Calculated properties

compound, symmetry, theory, theoretical minimum direct band gap (G0W0+SOC) [eV], theoretical difference between the direct and fundamental band gaps (G0W0+SOC) [eV]
Pb3(BO3)2, C2/m, G0W0@r2SCAN (with r2SCAN's spin-orbit coupling added), 4.34, 0.17
Zr7O11N2, "P1, triclinic", G0W0@r2SCAN (with r2SCAN's spin-orbit coupling added), 4.84, 0.04
zinc-blende BeS, -, G0W0@r2SCAN, 7.63, 2.75
KBaVS4, Pnma, G0W0@r2SCAN (with r2SCAN's spin-orbit coupling added), 2.60, 0.00
CdBeSe2, "Pna21, orthorhombic", G0W0@r2SCAN (with r2SCAN's spin-orbit coupling added), 3.18, 0.00
CaZnTi2O6, "R3, rhombohedral", G0W0@r2SCAN (with r2SCAN's spin-orbit coupling added), 5.56, 0.11
Mg2HgSe3, Cc, G0W0@r2SCAN (with r2SCAN's spin-orbit coupling added), 2.55, 0.00
Ag2BeSiTe4, I-4, G0W0@r2SCAN (with r2SCAN's spin-orbit coupling added), 1.84, 0.09
CuAu-I-type GaSb0.5As0.5, -, G0W0@r2SCAN (with r2SCAN's spin-orbit coupling added), 0.51, 0.00
Ca4Sb2Te, "I-42d, tetragonal", G0W0@r2SCAN (with r2SCAN's spin-orbit coupling added), 2.43, 0.28
Ba2GeSb2, "P21/c, monoclinic", G0W0@r2SCAN (with r2SCAN's spin-orbit coupling added), 1.03, 0.24
Cd3ZnSe4, P-43m, G0W0@r2SCAN (with r2SCAN's spin-orbit coupling added), 1.73, 0.00